Calculated properties

otherwise H-passivated Si(001)-(2×1) surface, band of the wag of SiH2 bonded to Ge and Si (one mode per cell) at the reacting site after the step Si2H6(g) → Si2H5* + H* (at the two atoms of one dimer (bare Si and bare Ge)), in-plane cell area of 2.4 nm² / GGA-PBEsol (remark: not checked against measurements; the product may have lower forms) / IR intensity per cell from the dynamic dipole normal to the surface 39 km/mol